| Compound | Space group | Functional | Result |
|---|---|---|---|
| C16H24N6O8 | P-1 | r²SCAN+rVV10 | splitting of the top two valence bands 0.04 eV |
| Bi3CaO7 | Pnma | r2SCAN | heat of formation -1.42 eV atom⁻¹ |
| C2H10Cl2N2O | P21/c | r²SCAN+rVV10 shifted to the HSE06 gap | n(589 nm) at 26° from c 1.65; index of refraction for b-polarized light (589 nm) 1.67; refractive index at 589 nm for light polarized at 39° to a 1.68 |
| AlAg2Pd2Sr | Cmmm | r2SCAN | nearest-neighbour bond length d(Ag–Al) 2.67 Å; nearest-neighbour bond length d(Pd–Al) 2.67 Å; nearest-neighbour bond length d(Sr–Ag) 3.08 Å |